Formula  Symmetry  System  Theory  Formation energy [eV]
cesium yttrium fluoride Cs3YF6  P-1, triclinic  neutral fluorine vacancy defect (site 3 of 3), 30-atom cell, from the pure elements  r2SCAN+rVV10  6.54